Computed values

Calculations on PtCoSi (P4/nmm) with DFT-HSE06 yield a density of states N(E) averaged over approximately E_F ± 0.2 eV of 0.361 states/eV per atom.

Calculations on MgNiCu (Imma) with DFT-HSE06 yield a density of states N(E) averaged over approximately E_F ± 0.2 eV of 0.318 states/eV per atom.

With optB88-vdW, we obtain for BaAu₃Ga (I4mm) (same cell size and shape as BaAu₃Si) a density of states N(E) averaged over approximately E_F ± 0.2 eV of 0.470 states/eV per atom.

With DFT-HSE06, we obtain for LaNiSb (P63/mmc) a density of states N(E) averaged over approximately E_F ± 0.2 eV of 0.262 states/eV per atom.

With DFT-r2SCAN, we obtain for Fe₂GaGe (Fm-3m) a density of states N(E) averaged over approximately E_F ± 0.2 eV of 0.802 states/eV per atom and a mean Fermi speed of 3.265 10⁵ m/s.

Calculations on Ba2AgAuAs2 (P-6m2) with DFT-PBEsol yield a density of states N(E) averaged over approximately E_F ± 0.2 eV of 0.060 states/eV per atom, a shear modulus (VRH average) of 33.48 GPa, a VRH-averaged elastic modulus E of 83.80 GPa, a C11 of 124.0 GPa, a C12 of 44.07 GPa and a C13 of 30.39 GPa.

Calculations on Ti₃Sn (Pm-3m) (+0.5% [111] uniaxial strain) with DFT-r2SCAN yield a density of states N(E) averaged over approximately E_F ± 0.2 eV of 1.219 states/eV per atom, an E(ε) − E(0) of 0.321 meV per atom and a uniaxial tensile stress (negative in compression) of 1.129 GPa.

Calculations on BaCaAlAu2 (I-4m2) with LDA+SOC yield a density of states N(E) averaged over approximately E_F ± 0.2 eV of 0.659 states/eV per atom.

Calculations on PtCu3 (I4/mmm) with DFT-r2SCAN yield a density of states N(E) averaged over approximately E_F ± 0.2 eV of 0.267 states/eV per atom, a shear modulus (VRH average) of 60.82 GPa, a VRH-averaged elastic modulus E of 164.8 GPa, a structural energy difference relative to the Pm-3m form of 3.29 meV per atom, a Poisson's ratio (Hill) of 0.355 and an aggregate compressional wave velocity V_P of 4.603 km s⁻¹.

Calculations on Si₅C₃ (Amm2) (under 4 GPa pressure) with GFN1-xTB (tight binding) yield a density of states N(E) averaged over approximately E_F ± 0.2 eV of 0.222 states/eV per atom.

With HISS, we obtain for Pd₅AgSi (P4/mmm) a density of states N(E) averaged over approximately E_F ± 0.2 eV of 0.245 states/eV per atom.

With HISS, we obtain for Ti₂Co (I4/mmm) (under 8 GPa pressure) a density of states N(E) averaged over approximately E_F ± 0.2 eV of 0.465 states/eV per atom, a spin polarization around the Fermi energy of 21.16 % and a largest atomic spin magnetic moment of 1.638 Bohr magnetons.